* trigonal Sn<sub>2</sub>CuCo(10-10) surface (P-3m1), film 13.8 angstroms in thickness: DFT (LDA) (remark: doubtful: it includes the strain energy of another functional's geometry) surface energy γ 1.47 J/m2
* cubic PbNiTh(110) surface (F-43m), film 11.6 angstroms in thickness: SevenNet-l3i5 (machine-learned potential) surface energy γ 1.02 J/m2
* TiCoAl (Cmcm), (001) surface, 8.0 Å film: DFT-HSE06 (remark: doubtful: it includes the strain energy of another functional's geometry) surface energy γ 2.26 J/m2
* tetragonal Al<sub>2</sub>Ru<sub>3</sub>Mo(110) surface (P4/mmm), film 6.3 angstroms in thickness: HSEsol (remark: doubtful: it includes the strain energy of another functional's geometry) surface energy γ 2.90 J/m2